DFT results

We ran DFT-r2SCAN on rhombohedral Ca2Pd3O8 (space group R-3m, #166) and found that its ΔEf is -1.43 eV/atom. We ran r2SCAN+rVV10 and r2SCAN on cubic Zn4TeSe3 (space group P-43m, #215) (remark: signs depend on the cell's orientation) and found that its piezoelectric stress coefficient e14 is -0.01 C/m². We ran DFT-r2SCAN on monoclinic La(CN2)F (space group P2_1/m, #11) and found that its average self-force constant of La is 174 N/m, its average self-force constant of C is 871 N/m, its average self-force constant of N is 484 N/m and its average self-force constant of F is 95 N/m. We ran DFT-r2SCAN on orthorhombic CaZrO3 (space group Cmcm, #63) (for T = 600 K) and found that its lattice contribution to the thermal conductivity is 3.6 W m⁻¹ K⁻¹, its isotopically pure κph is 3.6 W m⁻¹ K⁻¹, its lattice contribution to the thermal conductivity with 100 nm grains is 3.2 W m⁻¹ K⁻¹, its phonon thermal diffusivity Dph is 1.2 mm²/s, its isochoric volumetric heat capacity is 3.08 MJ/(m³ K) and its specific-heat-weighted anharmonic phonon linewidth in percent of frequency is 6.1.